- Ag2HgSnS3Se (Cm): PET-OMAD-S+D3(BJ) (machine-learned potential) lowest optical phonon at the zone centre (negative if imaginary) 17.22 cm⁻¹
- AgCu3ScMg (R3m): DFT-PBEsol volume 15.2 Å³/atom
- Na2KPOS3 (Cm), (001)-plane biaxial strain: +4.5%: HSE06+BSE binding energy of the lowest direct exciton 1.235 eV, refractive index at 589 nm with excitons 2.074
- ZnIn2MgF6 (Fm-3m): GW (G0W0@r2SCAN) calculated smallest direct gap 4.886 eV
- CaAg2SiS4 (I222): DFT (LDA) (remark: doubtful: the gap is so narrow that the bands may be inverted) hole mass (harmonic mean over directions) 0.332 m_e
- NbCu2Zn3 (P4/mmm): hybrid DFT (HSE06) calculated band gap 0.00 eV
- Hg4OTe3 (P3m1): DFT (LDA) volume 29.1 Å³/atom
- L12 ZnPt3 (Pm-3m): DFT (r2SCAN) density 18.28 g/cm³, mean distance to the nearest neighbour 2.755 Å, lattice constant a 3.896 Å, mean distance from the Zn site to its 12 nearest neighbours 2.755 Å; vs expt.: a = 3.893 Å (AuCu3 I type (L1_2))
- PbHgS2 (P3m1): SevenNet-0 (machine-learned potential) volume 31.2 Å³/atom
- SnSe2 (Fdd2): WC calculated band gap 1.37 eV; vs expt.: SnSe2 (P-3m1): band gap = 1.02 eV
- CsHF (C2/m): SCAN+rVV10 (remark: doubtful) hole mass (harmonic mean over directions) 2.272 m_e
- ZnSr4 (Pm-3m), same cell size and shape as Sr4Ag: DFT-PBEsol (remark: doubtful) density of states within about 0.2 eV of the Fermi level 1.563 states/eV per atom
- KNa2At3 (P-3m1): hybrid DFT (HSE06) calculated band gap 3.51 eV
- La4SiGeS2 (I-4m2): DFT (r2SCAN) energy of formation -1.70 eV/atom
- Sn2Al2SeS3 (Fmm2): AM05 density of states within about 0.4 eV of the Fermi level 0.282 states/eV per atom, energy of mixing from AlSnS2 and AlSnSe2 in the I4/mcm structure -0.457 meV/atom
- AlGa2PN2 (Imm2): DFT (r2SCAN) volume 13.8 Å³/atom